DFT results

Formula; Space group; System; Theory; Remark; ¹¹⁹Sn isotropic hyperfine parameter [MHz]; A_dip(¹¹⁹Sn) (A∥ = A_iso + 2A_dip) [MHz]
rutile SnO2; P42/mnm; Co on Sn's site, charge +1, spin 1, about C2v symmetry, nucleus: Sn with 6 O at 2.06 to 2.09 Å, 3.15 Å from the atom with the most spin, mean of 2 alike; PBEsol on HSE06 geometries; "the ground state is unsure; another electronic state than HSE06's; not a gapped ground state in this method; the isotropic part lacks core polarization"; 57.7; -0.40